First-principles data

Within rev-vdW-DF2, ZnBr adsorbed on Mo(110) is found to have a shortest bond from adsorbate Zn to surface Mo of 2.61 Å, a shortest bond from adsorbate Br to surface Mo of 2.66 Å and a Zn-Br bond length within the adsorbate of 2.54 Å.